Q: What does HSE06 on r2SCAN+rVV10 geometries give for a bilayer of BiTeBr (Te-Bi-Br from the bottom) on BiTeBr (Br-Bi-Te from the bottom) in AcB AcB stacking (stacking notation starts at the bottom, capitals mark anions) (remark: not checked against measurements)?
A: The calculated energy band gap is 1.7 eV.

Q: What does r2SCAN+rVV10 on rescaled rev-vdW-DF2 geometries give for Ga in place of one Ni atom 1.4 Å below the Al-terminated NiAl(100) surface (remark: the same calculation in rev-vdW-DF2 missed its lab check on pure metals; run without spin, though it may be magnetic; metastable, as the impurity lies over 1 eV lower away from the site; reference state: run without spin, though it may be magnetic)?
A: The energy of the impurity at this site relative to the same kind of site 4.3 Å deep (negative means more stable here) is -0.06 eV.

Q: What does r²SCAN give for HfOsGe [P-62m] (remark: not checked against measurements; the phonons aren't converged; the lattice has imaginary phonons at 295 K in one or more functionals)?
A: The product of bulk resistivity and electron mean free path for current along a, with constant mean free path is 38.7 ×10⁻¹⁶ Ω m², the c-axis ρ₀λ figure of merit in the constant-mean-free-path approximation is 7.37 ×10⁻¹⁶ Ω m² and the direction-averaged ρ₀λ product (constant mean free path approximation) is 16.0 ×10⁻¹⁶ Ω m².

Q: What does PW6B95-D3(BJ)//ωB97X-D3(BJ) give for the vapor-phase ligand metathesis of HfH3F with BH3 giving HfH4 and BH2F (remark: not checked against measurements)?
A: The enthalpy of reaction at 298 K is 100.1 kJ/mol.

Task: estimate the optB88-vdW//rev-vdW-DF2 result for the conversion of surface-bound (CH3)2NNH2 to surface-bound CH3N(CH2)NH2 and one H adatom on Rh(111) with acac preadsorbed at an areal density of 1.9 nm⁻² (1.57 nm² cell, acac: acetylacetonate) (remark: the same calculation in rev-vdW-DF2 missed its lab check on clean surfaces' barriers; the barrier may be too high, as the path starts above the reactants' lowest state; any barrier to entering the layer is left out).
Answer: ETS relative to the gas-phase reactant -0.95 eV

Task: estimate the r2SCAN+rVV10 result for Rh_3 cluster on the hydroxylated (-111) surface of monoclinic HfO2 with 2.3 nm⁻² terminal OH and 2.3 nm⁻² bridging OH (remark: this method missed its lab check; reactions weren't searched for, so a lower one may exist).
Answer: energy of a surface-bond-breaking form relative to the ground-state intact form -0.31 eV

Q: What does r2SCAN+rVV10 give for the band of the Ge-B stretch of BH2 bonded to two Ge (the higher in wavenumber of 2 such; one mode per cell) at the reacting site after the step BH3(g) → BH2* + H* (at the two atoms of one dimer (bare Ge and bare Ge)) on bare silicon (001) surface with a 2×1 reconstruction (supercell cross-section 2.4 nm²) (remark: the product may have lower forms)?
A: The mean bond distance of the stretching bonds is 1.980 Å, the Cartesian spring constant between the bonded atoms along the internuclear axis is 11.8 eV/Å² and the contribution of the assigned motion to the band is 74 %.

Task: estimate the HSE06-D3(BJ)//r2SCAN+rVV10 result for the etch step (*O)SiF(CH3)2 + HCl(g) → *OH + SiClF(CH3)2(g) (HCl breaking the last Si-O back bond) on (101) surface of α-cristobalite SiO2 with a single-silanol density of 4.9 nm⁻² (supercell cross-section 1.63 nm²).
Answer: lowest unoccupied orbital energy ε_LUMO of the slab relative to E_vac (post-step, any volatile product removed) -1.44 eV

Task: estimate the transition-state theory on r2SCAN+rVV10 result for the reaction Si-CH3 + HBr → Si-Br + CH4 of one molecule with one Si-CH3 bond in organosilicate glass (SiCOH) with CH3/Si = 1 (Si22C22O33H66 model) (one representative site, d(Si–C) = 1.84 Å, attacked Si bound to 3 O + 1 C, leaving C to 3 H + 1 Si, ∠Si–C–X = 109°, 112°, 112°) (remark: not checked against measurements; the glass is a bond-switching model; may be several orders of magnitude too high; no tunnelling or back reaction).
Answer: log10 of the reaction rate constant k in s⁻¹ at 25 °C, starting from the molecular precursor state beside the bond -21.3 and log10 of the reaction rate per bond in s⁻¹ at 25 °C, in equilibrium with the gas at 1 bar -21.4

Task: estimate the r2SCAN ΔSCF on r2SCAN+rVV10 geometries result for an N atom (bonded to 2 C and Zr) of intact adsorbed ZrCp(NMe2)3 on bare W(110) (coverage 0.88 per nm²) (remark: its lab check passed, but had no case like this; partly dissociated, with a bond stretched by over 18%; the hole is probably overscreened in this small cell; a charge-transfer final state, so the main line may lie higher).
Answer: BE(N 1s) relative to the Fermi edge with single-line experimental calibration 398.01 eV

Q: What does ωB97M-V/SMD//B3LYP-D4 give for the Ge-Ge bond-breaking attack of OH⁻(aq) on the GeH2(GeH3)-GeH3 cluster model of germanium (direct reaction in 1 M etchant without forming an adduct, 4 extra explicit solvent waters) (remark: this method missed its lab check)?
A: The electronic energy of the pre-reaction complex with respect to the separated reactants is -26.8 kJ/mol, the electronic energy of the first transition state relative to the separated reactants (Ge-O forms and Ge-Ge breaks) is 45.9 kJ/mol, the electronic energy of the intermediate (bond cleaved, new group on the center) relative to the separated reactants is 22.7 kJ/mol, the electronic energy of the second transition state (hydrogen transfer) with respect to the isolated reactants is 67.7 kJ/mol and the product complex (PC) electronic energy relative to infinitely separated reactants is -10.1 kJ/mol.

Q: What does transition-state theory on PBEsol with r2SCAN+rVV10's prefactor give for a single Bi atom adsorbed on clean InP(110) (remark: the same calculation in r2SCAN+rVV10 missed its lab check on barriers)?
A: The hopping rate per path in the easiest direction at 25 °C is 2.3e+08 s⁻¹, the hopping rate per path in the easiest direction at 100 °C is 1.3e+09 s⁻¹, the hopping rate per path in the easiest direction at 250 °C is 1e+10 s⁻¹ and the hopping rate per path in the easiest direction at 400 °C is 3.1e+10 s⁻¹.